Computed values

Task: estimate the r²SCAN+rVV10 result for GaN(10-10) with 1.0 × 10¹⁴ NH<sub>2</sub> cm⁻² replaced by F, starting from one NH<sub>2</sub> per top Ga and one H per top N (simulation cell with a 0.99 nm² cross-section parallel to the surface) (remark: from a provisional projection).
Answer: mean ICOHP in the starting surface of the gallium–nitrogen back bonds that remain intact, surface Ga subsequently bonded to 1 added F -5.46 eV and back-bond strength as mean ICOHP after modification, intact Ga–N bonds of surface Ga bonded to 1 added F -5.80 eV

Q: What does r²SCAN+rVV10 give for a rearranged model of amorphous Ta<sub>2</sub>O<sub>5</sub> with OH termination in which bromine replaces 0.8 OH groups per square nanometer (simulation cell with a 1.27 nm² cross-section parallel to the surface) (remark: one patch of a glass that a learned potential made; the starting surface has a lower form)?
A: The valence band maximum of the slab's upper half relative to vacuum is -6.76 eV and the lowest unoccupied state in the upper half of the slab, referenced to the vacuum level is -3.28 eV.

Task: estimate the LDA on r²SCAN+rVV10 geometries result for a freestanding polar orthorhombic (Pmn2_1) HfO<sub>2</sub> (100) slab with 8 cation layers (Miller indices referred to a 3.4 × 5.1 × 3.8 Å cell, 2 H<sub>2</sub>O adsorbed per 39 Å² surface cell on each side) (remark: the same calculation in r2SCAN+rVV10 missed its lab check).
Answer: surface energy γ (mean of both faces, relative to the crystal and free H2O at 0 K) 0.24 J/m² and ΔE per adsorbed H<sub>2</sub>O with respect to the clean film (negative when adsorption is favored) -2.212 eV

Q: What does harmonic transition-state theory on optB88-vdW//rev-vdW-DF2 give for CH<sub>3</sub>CH<sub>2</sub>I(ads) → CH<sub>3</sub>CHI(ads) + H(ads) on acetylacetonate-covered Rh(111) (1.9 ligands/nm²) (1.57 nm² cell, acac: acetylacetonate) (remark: the same calculation in rev-vdW-DF2 missed its lab check on clean surfaces' barriers; any barrier to entering the layer is left out)?
A: The log10 of the probability of reaction per impinging gas molecule at 300 °C, provided the layer does not block it is -1.2.

Q: What does HSE06 ΔSCF on r²SCAN+rVV10 geometries give for a Ti atom (in I2Ti; bonded to 2 I, and to 2 O of the surface) of the adsorbed product of the step O-H* + O-TiI3* → (O)2TiI2* + HI (earlier: TiI4 binds at O-H and loses I as HI) on hydroxylated anatase TiO<sub>2</sub>(001) slab with 4.7 terminally bound OH per nm² of surface (surface coverage 0.78 nm⁻²) (remark: not checked against measurements; the real surface's full reconstruction is left out; the product may have lower forms; less sure for a transition metal in a compound)?
A: The core-level Ti 2p3/2 binding-energy shift (relative to Ti bonded to 4 I in gaseous titanium tetraiodide) is -0.48 eV.

Q: What does LC-ωPBE-D3(BJ)/SMD//B3LYP-D4 give for the breaking of the Si-O bond in Si(OH)<sub>3</sub>-OB(OH)<sub>3</sub>⁻ (a model cluster for borosilicate glass) by H<sub>2</sub>PO<sub>4</sub>⁻ in aqueous solution (associative attack at 1 molar etchant, with 3 more water molecules included explicitly) (remark: this method missed its lab check; the change with temperature is unreliable; continuum solvation is poor at so high a charge)?
A: The log10 of the Eyring rate constant per bond (s⁻¹) at 80 °C and 1 M etchant is 4.4 and the log10 of the Eyring rate constant per bond (s⁻¹) at 160 °C and 1 M etchant is 3.9.

Q: What does HSE06 ΔSCF on r²SCAN+rVV10 geometries give for a surface Si atom (bonded to 3 N, and to O of the adsorbate; 0.2 Å above the adsorbate-free surface's top heavy atom) beside intact adsorbed MeOH on bare β-Si3N4(10-10) (coverage 0.76 per nm²) (remark: its lab check passed, but had no case like this)?
A: The BE(Si 2p3/2) relative to E<sub>vac</sub> of the surface prior to adsorption (single-line experimental calibration) is 108.49 eV and the Si 2p3/2 core-level shift with respect to the substrate line is 1.06 eV.

Task: estimate the r2SCAN result for an O atom (bonded to 2 In and 1 Zn; to 3 In and 1 Zn without the defect; 1.90 Å from the defect) at an O vacancy holding one H (charge +1; as H on metal; the missing O was bonded to 3 In and 1 Zn; nearest metals In at 2.3 Å, In at 2.4 Å, In at 2.4 Å, Zn at 2.7 Å and In at 2.9 Å) in amorphous InZnO_x (In/Zn = 2/1) (remark: not checked against measurements; a learned potential made the glass; the structure isn't a minimum in HSE06; includes a lasting rearrangement of the glass; without the cell's charged background, about 0.2 eV higher per unit of positive charge; with the core hole its sign may differ).
Answer: ΔE<sub>B</sub>(O 1s, initial state) with respect to the pristine-film O average 0.02 eV and initial-state ΔBE(O 1s) vs. the same atom without the defect 0.05 eV

Task: estimate the B2GP-PLYP-D3(BJ)//ωB97X-D3(BJ) result for the gas-phase dissociation WCl5(OtBu) → WCl5 + OtBu (remark: not checked against measurements).
Answer: BDE at 0 K 3.39 eV

Task: estimate the HSE06 at r²SCAN's lattice result for B on Si's site next to N on O's site in Si2N2O (Cmc21) (charge +2, C1 symmetry, local vibrational mode: the 2nd highest of 2) (remark: its lab check passed, but had no case like this; the ground state's spin is unsure).
Answer: harmonic frequency 1463 cm^-1

Q: What does r²SCAN+rVV10 give for one Re atom on a free-standing octahedral (1T) HfSe<sub>2</sub> monolayer missing one Se atom from its upper face (initial adsorption site, atom arriving from below)?
A: The q<sub>Bader</sub>(Re) is -0.30 e, the d<sub>min</sub>(Re–Se) is 2.43 Å and the d<sub>min</sub>(Re–Hf) is 2.73 Å.

Q: What does ωB97X-D3(BJ) give for the transition state of the gas-phase ligand exchange Cu(dmap)2 + AlCl3 → Cu(dmap)Cl + Al(dmap)Cl2 (doublet path; dmap: 1-dimethylamino-2-propoxide)?
A: The d(Al–O) of the forming bond is 1.78 Å and the Mayer bond order of the incipient Al···O bond is 0.73.

Task: estimate the HSE06-D3(BJ)//r²SCAN+rVV10 result for the etch step CF4(g) → CF2 (on 1 O) + 2 F (each on 1 Al), with the surface's O-Al formed, and O-Al parted (CF4 breaking its C-F bond) on bare (0001) face of alpha-phase Al<sub>2</sub>O<sub>3</sub> (simulation cell with a 1.37 nm² cross-section parallel to the surface) (remark: not checked against measurements).
Answer: ΔE‡ relative to the adsorbed state 1.90 eV, transition state energy with respect to the separated reactants 1.56 eV, activation barrier in the reverse direction 3.79 eV and overall activation barrier (maximum energy increase from any state to a subsequent one) 1.90 eV

Q: What does r2SCAN give for chlorine incorporated on the oxygen sublattice in cubic Y<sub>2</sub>O<sub>3</sub> (overall spin moment 0 μB when the defect charge is +1, 1 μB when it is 0) (remark: the host also self-traps holes; such energies were too low in their lab check)?
A: The vertical emission energy for radiative hole capture at charge state 0 is 2.85 eV.

Task: estimate the PW6B95-D3(BJ)//ωB97X-D3(BJ) (ωB97X-V for some structures) result for the reactant complex of the gas-phase oxidative addition Ru(cymene) + CH3OH → RuH(cymene)(CH3O) (triplet; cymene: p-cymene) (remark: not checked against measurements).
Answer: enthalpy minus the summed enthalpies of the isolated reactants, all at 298 K -55.5 kJ mol⁻¹

Q: What does ωB97X-D3(BJ) give for the gas-phase ligand exchange Ti(N(CH3)2)2Cl2 + BH3 → TiH(N(CH3)2)2Cl + BH2Cl?
A: The newly formed Ti–H bond distance in product 1 is 1.70 Å, the MBO of the newly formed Ti–H bond in product 1 is 0.93 and the partial atomic charge (Hirshfeld) on Ti in product 1 is 0.43 e.

Q: What does r²SCAN+rVV10 give for HCl/4H-SiC(11-20) at 14.9 HCl nm⁻², from the clean surface (simulation cell with a 1.07 nm² cross-section parallel to the surface) (remark: a rebuilt layer, which a real surface needn't reach)?
A: The mean net atomic charge (Bader) of added H with 1 C neighbors is 0.06 e and the d_H-C (avg.), added H bound to 1 C is 1.087 Å.

Task: estimate the LC-ωPBE-D3(BJ)/SMD//B3LYP-D4 result for the aqueous cleavage of the Si-O bond of Si(OSiH3)F2-OSiH3 (a cluster model of SiO2) by F⁻ (3 further explicit waters, etchant at 1 mol/L, an alternative to the lowest path found, associative path) (remark: this method missed its lab check).
Answer: Gibbs energy of activation at 25 °C taken as the largest increase from the reactants or any preceding minimum 52.2 kJ mol⁻¹

Task: estimate the r²SCAN+rVV10//rev-vdW-DF2 result for the reaction SiHCl3* → SiHCl2* + Cl* on Si-terminated NbSi2(10-12) precovered with 13.7 Si per nm² (1.53 nm² cell) (remark: the same calculation in rev-vdW-DF2 missed its lab check on clean surfaces' barriers; the layer has a lower arrangement that the search missed; the clean surface's value is doubtful; it binds differently on the clean surface).
Answer: change in apparent activation energy relative to the clean surface, both measured from the gas phase 0.72 eV

Q: What does RPBE//r²SCAN+rVV10 give for the etch step (*O)SnF3 + HF(g) → *OH + SnF4(g) (HF breaking the last Sn-O back bond; once the site has reacted with 2 HF; Sn in place of the reacting Si atom; the site also has a dative bond to *OH) on low-cristobalite SiO<sub>2</sub>(101) carrying 4.9 single silanol (≡Si–OH) sites per nm² (computational cell spanning 1.63 nm² in the surface plane) (remark: not checked against measurements)?
A: The E<sub>ads</sub> = E(surface + reactant) − E(surface) − E(reactant) is -0.38 eV, the reaction energy ΔE<sub>r</sub> (free reactants → free products) is -0.11 eV, the reaction energy from separated reactants to separated products at the most favorable site found is -0.19 eV, the relative energy of the adsorbed product state (separated reactants = 0) is 0.11 eV and the desorption energy E<sub>des</sub> of the volatile product is -0.23 eV.

Task: estimate the HSE06-D3(BJ)//r²SCAN+rVV10 result for the reaction SnH3* + H* → SnH2* + H2(g) (elimination from an adsorbed fragment; the group's H leaves with the other site's H) at the two atoms of one dimer (Ge-SnH3 and Ge-H) on otherwise H-covered Ge(001)-2×1 (2.56 nm² cell) (remark: not checked against measurements; the path's product lies well above the lowest).
Answer: reaction energy with products at infinite separation 1.62 eV, ΔE(ads. products), pre-desorption reaction energy 1.53 eV and desorption energy of the gas-phase product 0.09 eV

Task: estimate the r²SCAN on HSE06 geometries result for fluorine incorporated on the oxygen sublattice neighboring yttrium incorporated on the hafnium sublattice in hafnon (HfSiO<sub>4</sub>) (charge +1, spin 1/2, about Cs symmetry, nucleus: O with 1 Si at 1.63 Å and 2 Hf at 2.13 to 2.25 Å, 2.72 Å from the atom with the most spin, mean of 2 alike) (remark: in a test radical the isotropic part was over 25% off the all-electron value).
Answer: ¹⁷O Fermi contact term -6.22 MHz and electron–nuclear dipolar coupling constant T for ¹⁷O (A∥ = A<sub>iso</sub> + 2T) -8.09 MHz

Q: What does PBEsol on rescaled r²SCAN geometries give for migration of the chlorine interstitial in NbN (No. 187) (stable configuration: substitutional Cl on the N sublattice plus the ejected N atom) (remark: not checked against measurements; the small cell strains the interstitial, raising its energy; the small cell strains the saddle, raising its energy; a lower path may have been missed; reaching this path from the most stable site may cost more)?
A: The migration energy E<sub>m</sub> along [001] excluding zero-point energy is 3.28 eV and the E<sub>m</sub> along [001] (incl. r2SCAN ZPE) is 3.27 eV.

Q: What does r2SCAN give for an O atom (bonded to 1 In and 2 Ga; 3.74 Å from the defect) at an O vacancy holding two H (charge 0; as two H on metals; the missing O was bonded to 2 In and 2 Ga; nearest metals Ga at 2.2 Å, In at 2.3 Å, In at 2.4 Å, Ga at 2.5 Å and In at 3.4 Å) in amorphous In-Ga-Zn oxide (In:Ga:Zn = 2:3:1) (remark: not checked against measurements; a learned potential made the glass; with the core hole its sign may differ)?
A: The ΔE<sub>B</sub>(O 1s, initial state) with respect to the pristine-film O average is -0.81 eV and the initial-state ΔBE(O 1s) vs. the same atom without the defect is -0.18 eV.